1. gas-phase proton-transfer reaction WF<sub>6</sub> + H<sub>2</sub>O<sub>2</sub> → W(OOH)F<sub>5</sub> + HF: transition-state theory with Eckart tunneling on ωB97M-V//ωB97X-D3(BJ) (remark: this method missed its lab check on rates) log10 of the fraction of collisions leading to reaction at 100 °C (high-pressure limit) -15.7, log10 of the fraction of collisions leading to reaction at 200 °C (high-pressure limit) -13.4, log10 of the fraction of collisions leading to reaction at 300 °C (high-pressure limit) -11.8, log10 of the fraction of collisions leading to reaction at 400 °C (high-pressure limit) -10.7